{"compound": "C2Cl4N3P", "space_group": "Cmcm", "method": "r²SCAN", "remark": "doubtful: it includes the strain energy of another functional's geometry", "formation energy [eV/atom]": -0.26}
{"compound": "Ca₅MgIr₂O₁₂", "space_group": "P1", "method": "r²SCAN", "magnetic moment [μB/atom]": 0.30}
{"compound": "MgTl₂HfTe₄", "space_group": "P4/nbm", "method": "r²SCAN", "density [g/cm³]": 6.824, "mean distance to the nearest neighbour [Å]": 2.959, "lattice constant a [Å]": 8.751, "lattice constant c [Å]": 7.130}
{"compound": "VRe₃Te₈", "space_group": "R-3m", "method": "r2SCAN+rVV10", "remark": "doubtful: it includes the strain energy of another functional's geometry", "formation energy [eV/atom]": 0.10}
{"compound": "Cd2In3MnS8", "space_group": "R-3m", "system": "on the lattice of Mg2In3MnS8", "method": "GGA-PBEsol", "density of states within about 0.4 eV of the Fermi level [states/eV per atom]": 0.221, "spin polarisation near the Fermi level [%]": 24.89, "largest spin moment on one atom [μB]": 3.511}
{"compound": "Pt4CoAl5", "space_group": "P4/mmm", "system": "+3% shear strain between [001] and [100]", "method": "GGA-PBEsol", "density of states within about 0.2 eV of the Fermi level [states/eV per atom]": 0.380, "spin polarisation near the Fermi level [%]": 1.83, "largest spin moment on one atom [μB]": 0.686, "energy relative to the unstrained cell [meV/atom]": 3.732, "shear stress [GPa]": 2.864}
{"compound": "PbMgSe₂", "space_group": "Amm2", "method": "r2SCAN+rVV10", "volume [Å³/atom]": 26.2}
{"compound": "Ti₃Cu₂In₃", "space_group": "P-62m", "system": "-0.8% equibiaxial strain in (0001)", "method": "TM", "magnetic moment [μB/atom]": 0.09}
{"compound": "Pd₅Sn", "space_group": "Pmmn", "method": "PET-OMAD-S (machine-learned potential)", "bulk modulus [GPa]": 179}
{"compound": "Mn₂AlGaGe₂", "space_group": "Imma", "system": "magnetic ordering: ferromagnetic", "method": "HSE", "calculated band gap [eV]": 0.00}
{"compound": "MgHfYAg", "space_group": "P4mm", "method": "GGA-PBEsol", "lowest optical phonon at the zone centre (negative if imaginary) [cm⁻¹]": 93.89, "reflectance at 589 nm [%]": 60.65, "refractive index at 589 nm": 2.746, "extinction coefficient at 589 nm": 3.725, "refractive index at 193 nm": 1.082, "extinction coefficient at 193 nm": 1.688}
{"compound": "Cd₂Zn₃Se₅", "space_group": "I-4m2", "system": "+1.2% equibiaxial strain in (001)", "method": "HSE", "volume [Å³/atom]": 25.6}
{"compound": "LaYTa₂O₈", "space_group": "C2", "system": "+1% equibiaxial strain in (001)", "method": "GGA-PBEsol", "hole mass (harmonic mean over directions) [m_e]": 2.004, "energy relative to the unstrained cell [meV/atom]": 1.546, "mean in-plane stress, positive in tension [GPa]": 2.137}
{"compound": "Ca2LiIn3Al4", "space_group": "P-4m2", "method": "MACE-MPA-0 (machine-learned potential)", "formation energy [eV/atom]": -0.18}
{"compound": "TaMoCo5Pt", "space_group": "P4/mmm", "method": "r²SCAN", "density [g/cm³]": 13.00, "mean distance to the nearest neighbour [Å]": 2.538, "lattice constant a [Å]": 3.704, "lattice constant c [Å]": 7.136, "mean distance from the Pt site to its 12 nearest neighbours [Å]": 2.629}
{"compound": "Ag₂ZnSiS₂Se₂", "space_group": "C2", "method": "HSE", "calculated smallest direct gap [eV]": 2.015}
{"compound": "SnGe₃", "space_group": "I-42d", "method": "TM", "remark": "doubtful: it includes the strain energy of another functional's geometry", "formation energy [eV/atom]": 0.03}
{"compound": "ScAgAlSn", "space_group": "Pmmm", "method": "SevenNet-l3i5 (machine-learned potential)", "lowest optical phonon at the zone centre (negative if imaginary) [cm⁻¹]": 45.49}
{"compound": "Sn₂TiTe₂Se₄", "space_group": "C2/m", "system": "-3% equibiaxial strain in (001)", "method": "r2SCAN+rVV10", "density of states within about 0.2 eV of the Fermi level [states/eV per atom]": 0.368, "energy relative to the unstrained cell [meV/atom]": 13.78, "mean in-plane stress, positive in tension [GPa]": -2.755}
{"compound": "CdHfF6", "space_group": "R-3", "method": "r²SCAN", "formation energy [eV/atom]": -3.51}
{"compound": "Cu₆Si", "space_group": "R-3m", "method": "HISS+SOC", "calculated band gap [eV]": 0.00}
{"compound": "LaOs₂Hg₂C", "space_group": "P4/mmm", "method": "PET-OMAD-S (machine-learned potential)", "bulk modulus [GPa]": 173}
{"compound": "rhenium oxytetrafluoride (ReOF₄)", "space_group": "C2/c", "method": "HSE", "remark": "doubtful: it includes the strain energy of another functional's geometry", "formation energy [eV/atom]": -2.12}
{"compound": "Ag2SnS2Te", "space_group": "Cmc21", "system": "+1% uniaxial strain along [100]", "method": "r²SCAN", "volume [Å³/atom]": 27.3}
{"compound": "MoCu₂Co", "space_group": "Cmcm", "method": "MACE-MPA-0 (machine-learned potential)", "remark": "without LO-TO splitting", "highest zone-center phonon [cm-1]": 242}
{"compound": "Ta₅MoCo₄", "space_group": "P4/mmm", "method": "MACE-MPA-0 (machine-learned potential)", "bulk modulus [GPa]": 207}
{"compound": "CrFeH", "space_group": "Pmma", "method": "GGA-PBEsol", "density of states within about 0.2 eV of the Fermi level [states/eV per atom]": 0.768}
{"compound": "Ba₅B₃O₉F", "space_group": "Cm", "method": "SevenNet-l3i5+D3(BJ) (machine-learned potential)", "lowest optical phonon at the zone centre (negative if imaginary) [cm⁻¹]": 34.02}
{"compound": "BiRhF₆", "space_group": "R-3", "method": "RPA@r2SCAN", "formation energy [eV/atom]": -2.00}
{"compound": "CdAl2Te4", "space_group": "P-42m", "system": "on the lattice of ZnAl2Te4", "method": "DFT-LDA", "elastic constant C33 [GPa]": 61.69, "elastic constant C44 [GPa]": 24.94, "Poisson's ratio (Hill average)": 0.324, "longitudinal speed of sound in a polycrystal [km/s]": 3.681, "transverse speed of sound in a polycrystal [km/s]": 1.880, "elastic Debye temperature [K]": 204.4}
{"compound": "NbPt₂S₄Te₂", "space_group": "C2/m", "system": "constrained to the VPt₂S₄Te₂ lattice", "method": "MVS", "density of states within about 0.2 eV of the Fermi level [states/eV per atom]": 0.597}
{"compound": "Ru₂NiAl₂", "space_group": "I4mm", "system": "ε_[001] = +1.2%, uniaxial", "method": "PET-OMat-S (machine-learned potential)", "volume [Å³/atom]": 13.1}